First-principles data

Compound	Functional	Remark	Segregation energy relative to the same defect in bulk RuAl (negative = favourable) [eV]
Al vacancy diffusion along the Σ3(111)[1-10] symmetric tilt grain boundary in CsCl-type RuAl	RPBE	not checked against measurements; not relaxed in its magnetic state	-1.15